Calculated properties

clean Si₀.₅Ge₀.₅(100) with the p(2×2) buckled-dimer reconstruction, recoil ejection of Ge from the surface, kick 50° from the outward normal at a random open azimuth to the Ge atom, which has 2 Ge-Ge and 1 Ge-Si bonds to the surface and is outermost, 1.22 nm² cell at 0 K, one trajectory after a recoil of 11.74 eV by r2SCAN molecular dynamics → force on Ge at 153.13 fs (positive back toward the surface) 0.78 eV/Å, force on Ge at 193.26 fs (positive back toward the surface) 0.39 eV/Å
bare Ge(111), with adatoms and rest atoms (2×2), recoil ejection of Ge from the surface, kick along the outward normal to the Ge atom, which has 3 Ge-Ge bonds to the surface and lies 0.73 Å below the highest atom, 1.66 nm² cell at 0 K, one trajectory after a recoil of 6.187 eV by r2SCAN molecular dynamics → force on Ge at 14.36 fs (positive back toward the surface) 2.90 eV/Å, force on Ge at 27.13 fs (positive back toward the surface) 3.53 eV/Å, force on Ge at 46.28 fs (positive back toward the surface) 2.47 eV/Å, force on Ge at 72.24 fs (positive back toward the surface) 1.32 eV/Å, force on Ge at 106.53 fs (positive back toward the surface) 0.60 eV/Å, force on Ge at 142.53 fs (positive back toward the surface) 0.29 eV/Å